With DFT (PBEsol), we obtain for the (001) surface plane of monoclinic MoTi4Zr2N7 (#12) (13.5 Å thick layer) a work function Φ of 2.4 eV. Calculations on a neutral vacant C site (VC) (site 2 of 2) in hexagonal Ti6HfSiC4 (#187) (48-atom supercell, referenced to the pure elements) with DFT (PBEsol) yield a defect formation energy of 2.1 eV. With hybrid DFT (HSE06), we obtain for As substituting for S in HgZnC4N4S4 (P1) (1 in 8) a calculated maximum gap around the Fermi energy of 1.970 eV, a calculated ε(lowest unoccupied) − ε(highest occupied) of 1.970 eV, a total magnetization of the cell of 1 μB and a largest on-site spin moment of 0.409 μB. With MACE-MPA-0 (machine-learned potential), we obtain for tetragonal Al3PAs2 (#119) an atomic volume of 22 Å³/atom. Calculations on the (11-20) surface plane of rhombohedral AlCdSbSe (#160) (19.5 Å thick layer) with hybrid DFT (HSE06) yield a calculated E_g^dir of 1.578 eV. Calculations on TiNbAl (P63/mmc) with MACE-MPA-0 (machine-learned potential) yield a formation energy from the elements of -0.3 eV per atom. With hybrid DFT (HSE06), we obtain for OsSbTe (P21/c) an atomic volume of 22 Å³/atom. Calculations on Sc substituting for Ti in TiRhAs (Pnma) (1 in 8) with DFT (r2SCAN) yield a substitution energy E_sub of -0.7 eV. Calculations on a Mn-for-Rh substitution (MnRh) in tetragonal RhNb (#123) (1 of 16 replaced) with DFT (r2SCAN) yield an electronic DOS in a window of about ±0.4 eV centered on the Fermi energy of 0.810 states/eV per atom, a near-E_F spin polarization of -1.69 % and a largest on-site spin moment of 3.785 μB. With HLE17, we obtain for the (110) surface plane of tetragonal InAgZr2 (#123) (4.4 Å thick layer) an electronic DOS in a window of about ±0.2 eV centered on the Fermi energy of 1.792 states/eV per atom. With DFT (PBEsol), we obtain for ScRuCoP2 (I-4m2) a B_0 of 199 GPa. With r2SCAN+rVV10, we obtain for orthorhombic Au3Lu (#59) an electronic DOS in a window of about ±0.2 eV centered on the Fermi energy of 0.314 states/eV per atom. With hybrid DFT (HSE06), we obtain for monoclinic AlZnV3TiC2 (#8) (remark: doubtful: it includes the strain energy of another functional's geometry) a ΔH_mix relative to V4ZnAlC2 (P-6m2) and Ti4ZnAlC2 (P-6m2) of -5.800 meV per atom. Calculations on the (110) surface plane of tetragonal Pt4RhV5 (#123) (5.7 Å thick layer) with DFT (PBEsol) yield a surface energy γ of 2.9 J/m2. With hybrid DFT (HSE06), we obtain for neutral interstitial Ba (Ba_i) in cubic CuBaAs (#198) (24-atom supercell, referenced to the pure elements) (remark: doubtful: it includes the strain energy of another functional's geometry) a defect formation energy of 4.3 eV. With DFT (PBEsol), we obtain for hexagonal Ag7Au2 (#189) an electronic DOS in a window of about ±0.2 eV centered on the Fermi energy of 0.254 states/eV per atom, a Voigt–Reuss–Hill shear modulus of 27.69 GPa, a polycrystalline Young's modulus (Hill) of 77.46 GPa, a C11 of 184.0 GPa, a C12 of 116.1 GPa and a C13 of 81.71 GPa. Calculations on a neutral Te antisite on the Ta site (TeTa) in rhombohedral TaK3SeTe3 (#160) (32-atom simulation cell) with DFT (PBEsol) (remark: doubtful: the moment doesn't fit the electron count, so bands are partly filled on this k-mesh) yield a total magnetization of the cell of 0.728 μB and a largest on-site spin moment of 0.115 μB. With MACE-MPA-0 (machine-learned potential), we obtain for a Sr-for-U substitution (SrU) in cubic USi3 (#221) (1 of 8 replaced) a substitution energy E_sub of 3.7 eV. With BEEF-vdW, we obtain for the (100) surface plane of orthorhombic FeLaSi2 (#63) (10.3 Å thick layer) a total magnetic moment per atom of 0.5 μB/atom. With PET-OMAD-S (machine-learned potential), we obtain for triclinic Al8Ga2V (#2) a B_0 of 85 GPa. With r2SCAN-L, we obtain for Sn2Si7C3 (Cm) an electronic DOS in a window of about ±0.4 eV centered on the Fermi energy of 0.160 states/eV per atom. With DFT (PBEsol), we obtain for triclinic Sb4In2Se3S5Cl2 (#1) a m_e* of 0.22 mₑ. Calculations on the (010) surface of Ba5SnS6 (C2/m) (6.6 Å film) with r2SCAN+SOC (remark: doubtful: it includes the strain energy of another functional's geometry) yield a surface energy γ of 0.8 J/m2. Calculations on neutral interstitial Li (Li_i) in orthorhombic In4As3Sb (#25) (32-atom supercell, referenced to the pure elements) with DFT (r2SCAN) (remark: doubtful: the k-mesh, or the interpolation on it, may be too coarse) yield a defect formation energy of -0.5 eV. With DFT (r2SCAN), we obtain for Fe4Ni3 (R3m) a lattice constant a of 2.524 Å, a unit cell dimension c of 43.28 Å, a D_calc of 8.331 g cm⁻³, a mean nearest-neighbour (NN) spacing of 2.496 Å and a minimum interatomic distance of 2.482 Å. Calculations on a neutral vacant Al site (VAl) in trigonal AlCo2Ge2 (#164) (30-atom simulation cell) with DFT (PBEsol) yield an avg. 1NN radial relaxation around the defect (+ outward, − inward) of -0.022 Å and a maximum host-atom displacement of 0.052 Å. Calculations on a Na-for-Sr substitution (NaSr) (next to 8 Ag and 4 Zn) in orthorhombic ZnAg3Sr2 (#69) (1 of 12 replaced) with DFT (PBEsol) yield a substitution energy E_sub of 1.1 eV. Calculations on a 2D form of monoclinic MnTe2S6 (#12) (thickness 1 layer) with rVV10 (remark: doubtful: the gap is so narrow that the bands may be inverted) yield a m_e* of 0.65 mₑ. With vdW-DF-C09, we obtain for a N-for-O substitution (NO) (5-fold site) in cubic TiCa6O8 (#225) (N doping level: 12.5%) (remark: doubtful: the cells may be in different spin or electronic states, so their differences needn't come from the stated change) a largest on-site spin moment of 0.681 μB. Calculations on the (010) surface plane of monoclinic ZnCu2SiSSe3 (#8) (3.8 Å thick layer) with DFT (r2SCAN) yield a calculated E_g^dir of 2.393 eV. With DFT (PBEsol), we obtain for a neutral vacant Rh site (VRh) in tetragonal Ni2RhHf (#123) (32-atom simulation cell) an electronic DOS in a window of about ±0.4 eV centered on the Fermi energy of 0.837 states/eV per atom, a total magnetization of the cell of 0.001 μB and a largest on-site spin moment of 0.000 μB. Calculations on the (110) surface plane of tetragonal MoZr2Mg (#123) (9.6 Å thick layer) with hybrid DFT (HSE06) yield a work function Φ of 4.1 eV.